DFT results

yttrium orthoaluminate (R32) | r²SCAN | ΔEf: -3.4 eV/atom; vs measured: YAlO3 (perovskite, Pnma): formation enthalpy = -1813.4 kJ/mol, or -3.7589 eV/atom (298 K)